First-principles data

| formula | symmetry | functional | remark | ΔE (vs. P3m1 phase) [meV/atom] |
|---|---|---|---|---|
| CuPt-ordered InGaAs2 | R3m | vdW-DF3-opt1 | doubtful: it includes the strain energy of another functional's geometry | -11.74 |
| AgGaS$_2$ | R3m | PET-MAD-S 1.6 (machine-learned potential) | - | 20.58 |